Simulation summary

crystal  symmetry  case  functional  remark  result
SiO2/4H-SiC(11-20) interface with one nearby Si atom replaced by C  -  6.8 Å into the 4H-SiC from interface 1, at a site bonded to 4 C, Fermi level at the VBM of 4H-SiC, against graphite and Si  DFT (r2SCAN)  one site in one model; not checked against measurements  formation energy of the 0 charge state 3.87 eV
V_O filled by one H in amorphous In-La-O, In:La = 5:1  -  q = -1, H–In = 1.80 Å, H–La = 2.61 Å, nearest O at 2.48 Å from H  DFT (r2SCAN)  a learned potential made the glass; this method's wavenumbers just missed their lab check  wavenumber of the stiffest harmonic H mode 1594 cm^-1; net charge on H by Bader partitioning -0.45 e
clean Mo(110)  -  band of the symmetric Mo-N stretch of N bonded to two C and two Mo (mixed with the motion of the slab's own bonds; one mode per cell) at the reacting site before the step NMe2* → NMe* + CH3* (earlier: NMe2 is adsorbed alone), in-plane cell area of 1.1 nm²  r2SCAN+rVV10  -  mean bond distance of the stretching bonds 2.202 Å; bond-parallel Cartesian force constant k∥ between the two bonded atoms 5.6 eV/Å²; band composition (share of the assigned motion) 45 %
α-Al2O3  R-3c  interstitial O next to interstitial O, charge +2, C1 symmetry, local vibrational mode: the 2nd highest of 2, mainly a stretch of O-O  DFT (r2SCAN)  -  mode kinetic-energy fraction on the defect's O with the larger nearest O-O separation 0.50; squared amplitude of the normalized mass-weighted eigenvector on one O atom at a distance of 1.38 Å from the defect O 0.47; angle of the motion from the c axis (for the defect's O with the longer distance to its nearest O) 86 degrees
an extra Rb atom in porous organosilicate glass (SiCOH) with two methyl groups to three Si  -  Fermi level at mid-gap  r2SCAN+rVV10 on r2SCAN geometries  not checked against measurements; the glass is a bond-switching model  q of the most stable charge state 1 e
non-crystalline In-Ga oxide of metal composition In:Ga = 2:1  -  without defects  r2SCAN ΔSCF  such values missed their lab check; a learned potential made the glass  Δ(mean ΔBE O 1s − In 3d) vs crystalline In2O3, highest among 8 quenched samples 0.07 eV; 1-sigma scatter of the change in the average XPS binding energy difference O 1s − In 3d (8 quenched samples) 0.06 eV
Ni2Al3  P-3m1, No. 164  point defect Os_Al, lowest-energy inequivalent site  DFT (r2SCAN)  not checked against measurements  heat of solution of osmium (references: bulk Os and bulk Al) 2.44 eV
dimerized silicon (100)-(2×1) with one Si–H bond per dimer atom  -  reaction Si-H* + BCl3 → Si-Cl* + BHCl2 (ligand's swap with surface hydrogen), in-plane supercell area of 1.18 nm²  HSE06-D3(BJ)//r2SCAN+rVV10 with a ωB97M-V cluster correction  not checked against measurements  reaction barrier with respect to the adsorbed initial state 0.68 eV; ΔE‡ relative to separated reactants 0.33 eV; backward activation energy from the adsorbed product complex 0.78 eV; overall barrier height including desorption, max(Ej − Ei) over all states i and later states j 0.68 eV